Simulation summary

compound  symmetry  case  method  remark  result
As5P  -  nanosheet, biaxial strain ε∥ = +1.5%  MACE-MPA-0 (machine-learned potential)  -  elastic strain energy 3.839 meV atom⁻¹; avg. in-plane σ2D (tension > 0) 0.944 N/m
Ti2FeAuCo2Al2  #115  (001)-plane biaxial strain: +0.75%  SevenNet-l3i5 (machine-learned potential)  doubtful: it relaxed to a cell whose proportions differ from the given one's by over 8%  elastic strain energy 0.619 meV atom⁻¹; average in-plane normal stress (+ tensile, − compressive) 1.030 GPa
SnGe4SiN8  #6  applied [100]–[010] shear of +5.4%  r2SCAN meta-GGA  -  elastic strain energy 6.180 meV atom⁻¹; shear stress component 2.841 GPa
La6UO12  R-3  +1.5% biaxial strain in the (0001) plane  DFT (PBEsol)  -  elastic strain energy 5.411 meV atom⁻¹; average in-plane normal stress (+ tensile, − compressive) 3.460 GPa
Cs2Rb2KCuSb2  #166  (10-10)-plane biaxial strain: +1%  r2SCAN meta-GGA  -  elastic strain energy 0.655 meV atom⁻¹; average in-plane normal stress (+ tensile, − compressive) 0.279 GPa
InAlTe2  #8  uniaxial ε_[100] = +3%, ε⊥ = 0  DFT (PBEsol)  -  elastic strain energy 4.318 meV atom⁻¹; longitudinal stress in uniaxial tension (+) or compression (−) 1.641 GPa
chalcopyrite cadmium tin diarsenide  -  (001)-plane biaxial strain: +3%  HSE06 hybrid DFT  -  elastic strain energy 10.78 meV atom⁻¹; average in-plane normal stress (+ tensile, − compressive) 1.820 GPa
K2Cd2STeSe  #8  (001)-plane biaxial strain: -0.75%  CHGNet 0.3.0 (machine-learned potential)  -  elastic strain energy 0.163 meV atom⁻¹; average in-plane normal stress (+ tensile, − compressive) -0.114 GPa
orthorhombic inverse perovskite Sr3SiO  -  applied [100]–[010] shear of +1.5%  MACE-MPA-0+D3(BJ) (machine-learned potential)  -  elastic strain energy 0.643 meV atom⁻¹; shear stress component 0.554 GPa
SrCaAg2AsP  #164  (0001)-plane biaxial strain: +3%  SevenNet-0 (machine-learned potential)  -  elastic strain energy 16.04 meV atom⁻¹; average in-plane normal stress (+ tensile, − compressive) 3.533 GPa
Mn8Co10NiPd  #139  (001)-plane biaxial strain: +2.4%  PET-OMat-S (machine-learned potential)  -  elastic strain energy 8.517 meV atom⁻¹; average in-plane normal stress (+ tensile, − compressive) 4.541 GPa
Sr4ZnCdSi4O2S12  #81  uniaxial strain ε = +2% along [100]  r2SCAN meta-GGA  -  elastic strain energy 1.865 meV atom⁻¹; longitudinal stress in uniaxial tension (+) or compression (−) 1.303 GPa
K4Na2SbBi  P-6m2  -2.4% uniaxial strain along [1-100]  DFT (PBEsol)  -  elastic strain energy 2.139 meV atom⁻¹; longitudinal stress in uniaxial tension (+) or compression (−) -0.722 GPa
Zn2Hg2SSe3  #156  (0001)-plane biaxial strain: +2.4%  Stillinger-Weber (force field)  -  elastic strain energy 10.11 meV atom⁻¹; average in-plane normal stress (+ tensile, − compressive) 2.712 GPa
SC16 gallium monoarsenide  -  uniaxial strain ε = -4.5% along [111]  Tersoff (force field)  -  elastic strain energy 1.065 meV atom⁻¹; longitudinal stress in uniaxial tension (+) or compression (−) -0.532 GPa
CdZnS2  #115  (110)-plane biaxial strain: +1.6%  DFT (PBEsol)  -  elastic strain energy 2.143 meV atom⁻¹; average in-plane normal stress (+ tensile, − compressive) 1.052 GPa